Computed values

With r²SCAN, we obtain for the (100) face of InAg2Au3 (Pmmn) (d_slab = 4.8 Å) (remark: doubtful) a near-Fermi-level density of states (DOS, window half-width ≈ 0.2 eV) of 0.410 states/eV per atom.

With r2SCAN+rVV10+SOC, we obtain for ScSe5 (Cmcm) (remark: doubtful: it includes the strain energy of another functional's geometry) a formation energy of -0.70 eV/atom.

Calculations on the (11-20) surface of HfTiN2 (R-3m) (6.2 Å film) with HSE yield a near-Fermi-level density of states (DOS, window half-width ≈ 0.2 eV) of 0.405 states/eV per atom.

With GGA-PBEsol, we obtain for the (010) surface of SrLaGa2 (P21/m) (4.3 Å film) (remark: doubtful) a near-Fermi-level density of states (DOS, window half-width ≈ 0.2 eV) of 0.943 states/eV per atom.

With RPA@r2SCAN, we obtain for HfMg2GeO6 (R3) a formation energy of -2.89 eV/atom.

Calculations on the neutral point defect V_Ni (site 2 of 3) in Ni5PdFe4 (Pmmm) (40-atom simulation cell, with respect to the elemental phases) with GGA-PBEsol yield an energy of formation of 2.23 eV.

With r2SCAN+rVV10, we obtain for FeMn3Se4F4 (P3m1) a net magnetic moment μ of 1.35 μB/atom.

Calculations on the (100) face of Sn2AgLa2 (P4/mbm) (d_slab = 7.6 Å) with r²SCAN yield a surface energy of 0.91 J m⁻².